## Mn₃Rh₄Ge in R3̄m
r2SCAN results
D_calc: 9.65 g/cm³
decomposition energy ΔEd (compound minus competing phases): 193 meV/atom
cohesive energy: 4.77 eV per atom
N(EF): 0.63 per eV per atom

## CaMgCoSnS₄ in Pm
r2SCAN results
D_calc: 3.45 g/cm³
decomposition energy ΔEd (compound minus competing phases): 46 meV/atom
cohesive energy: 4.19 eV per atom